At the r2SCAN+U level, Ti3O4 (I41md) shows a net magnetization of 0.00 μB per atom.